Computed values

clean (0001) surface of hexagonal La2O3, O atom (bonded to C; O-C 1.14 Å) of intact adsorbed Mo(CO)6, 0.83 nm⁻² coverage by r2SCAN ΔSCF on r2SCAN+rVV10 geometries (remark: not checked against measurements; a bond of the surface opens) => initial-state part of the O 1s shift (relative to O bonded to C in gaseous hexacarbonylmolybdenum) -0.78 eV
HfO2(-111) (monoclinic, hydroxylated, 2.3 terminal OH nm⁻² + 2.3 bridging OH nm⁻²), O atom (bonded to C; one of 3 alike) of intact adsorbed dicobalt hexacarbonyl tert-butylacetylene, 0.76 nm⁻² coverage by r2SCAN ΔSCF on r2SCAN+rVV10 geometries (remark: its lab check passed, but had no case like this) => initial-state contribution to the O 1s core-level shift relative to the substrate peak 3.28 eV
amorphous ZrO2/amorphous Al2O3 heterostructure, O atom (bonded to 1 Al at 1.82 Å and 2 Zr at 2.09 to 2.11 Å; 0.2 Å from the defect's centre; at the interface) at an O vacancy (charge +1; spin moment 1 μB; 0.1 Å into the amorphous Al2O3 from the interface) in a stack by PBEsol ΔSCF on HSE06 geometries (remark: atoms' shifts narrowly missed their lab check; one small model of the interface; atoms move off their sites; the defect has rebonded away from its first site) => O 1s chemical shift due to initial-state effects, relative to the same atom in the defect-free system 0.88 eV, final-state contribution to the O 1s core-level shift relative to the same atom without the defect 0.35 eV